Computed values

[r2SCAN + T-matrix and Boltzmann transport] rutile SnO2 (P42/mnm), Y on Sn's site, charge -1, no free-carrier scattering, averaged over directions (remark: this method missed its lab check on dopants that give free carriers; the defect's scattering is probably a little low): lattice thermal conductivity at 300 K (1e17 defects/cm³) = 47.1 W/(m K), lattice thermal conductivity at 300 K (1e18 defects/cm³) = 47.0 W/(m K), lattice thermal conductivity at 300 K (1e19 defects/cm³) = 46.1 W/(m K), lattice thermal conductivity at 300 K (1e20 defects/cm³) = 40.1 W/(m K), lattice thermal conductivity at 300 K (1e21 defects/cm³) = 23.8 W/(m K)
[r2SCAN+rVV10] CaTiO3 with the perovskite structure, biaxially strained (111) film, ε = 0%, Pnma structure (remark: not checked against measurements; its symmetry isn't settled): mean bond length of Ca = 2.468 Å, shortest bond of Ca = 2.337 Å, effective coordination number of Ca = 7.7, largest displacement of Ca from its ideal site = 0.22 Å, mean bond length of Ti = 1.955 Å, shortest bond of Ti = 1.946 Å
[DFT-r2SCAN] a-InGaZnO4 model prepared by cooling at 3 K/ps, O atom (of a hydroxyl; neighbours Zn at 1.99 Å (which has 4 O), Zn at 2.07 Å (4 O), Zn at 2.08 Å (5 O); H at 0.988 Å; 0.99 Å from the defect) at interstitial H (charge -1; as a hydroxyl; nearest metals Zn at 2.3 Å, Zn at 2.6 Å, Zn at 2.6 Å, In at 2.7 Å and Zn at 2.9 Å) (remark: such values missed their lab check; a learned potential made the glass; metals trap two of the electrons, and in HSE06 such forms are almost never as stable as charge +1; includes a lasting rearrangement of the glass): quadrupole coupling C_Q of ¹⁷O = -4.85 MHz, field-gradient asymmetry η = 0.84
[ωB97M(2)//PBE0-D3(BJ)] the gas-phase reaction Sn(NEt2)4 → SnH(NEt2)3 + EtN=CHMe (remark: not checked against measurements): reaction enthalpy at 298 K = 78.4 kJ/mol